crystal  case  theory  net restoring force F acting on the recoiling MoF at 165.95 fs [eV/Å]  net restoring force F acting on the recoiling MoF at 201.91 fs [eV/Å]  net restoring force F acting on the recoiling MoF at 244.41 fs [eV/Å]
initially bare Mo(100), then modified (added F: 7.6 per nm²)  recoil ejection of MoF from the surface, kick along the outward normal to the group MoF as a whole with ligands that it shared with its neighbours, which has 9 Mo-Mo, 1 Mo-F and 1 F-Mo bonds to the surface and whose Mo lies 1.52 Å below the highest atom, 0.79 nm² cell at 0 K, one trajectory after a recoil of 8.575 eV  r2SCAN molecular dynamics  0.43  0.48  0.26